DFT results

When the activated complex through which InF3 and SiH(CH3)3 exchange ligands in the gas phase to form InHF2 and SiF(CH3)3 (on the singlet surface) is calculated with ωB97X-D3(BJ), the distance between the Si and F atoms of the bond being made is 2.03 Å and the MBO of the forming Si–F bond is 0.42.
When the initial complex of WH2(O)F2 with SiH4 on the gas-phase ligand-exchange pathway to WH3(O)F + SiH3F (spin-zero state) is calculated with ωB97X-D3(BJ), the silicon–fluorine distance for the bond that the reaction forms is 3.02 Å and the Mayer bond order for the silicon–fluorine bond established in the course of the reaction is 0.00.
When the activated complex through which HfF4 and SiCl(CH3)3 exchange ligands in the gas phase to form HfClF3 and SiF(CH3)3 (on the singlet surface) is calculated with ωB97X-D3(BJ), the distance between the Si and F atoms of the bond being made is 1.95 Å and the MBO of the forming Si–F bond is 0.45.
We ran ωB97X-D3(BJ) on the post-reaction complex for the gas-phase ligand metathesis GaF3 + SiCl(CH3)3 → GaClF2 + SiF(CH3)3 (spin-zero state) and found that its silicon–fluorine distance for the bond that the reaction forms is 1.70 Å and its Mayer bond order for the silicon–fluorine bond established in the course of the reaction is 0.76.